amorphous InGaZnO4 (cooled at 3 K/ps), O atom (bonded to 1 In and 2 Zn at 1.92 to 2.33 Å), defect-free, quenched sample 2; r2SCAN with semicore states (remark: such values missed their lab check; a learned potential made the glass); electric quadrupole coupling constant C_Q of the O-17 nucleus 1.52 MHz